According to r2SCAN+rVV10, a loss peak (mostly the bend of NH bonded to two Si) in the infrared difference spectrum (after less before, reacting groups only, field normal to the surface, 20 cm-1 line width) of the step N-H* + Si(nPr)Cl3 → N-Si(nPr)Cl2* + HCl on β-Si3N4(0001) covered with NH2 (6.0 nm⁻²) and NH (6.0 nm⁻²) (simulation cell of 1.5 nm²) (remark: not checked against measurements; the product may have lower forms) has an IR band strength lost per cell, taken as that of one line with the same peak amplitude of 21 km/mol.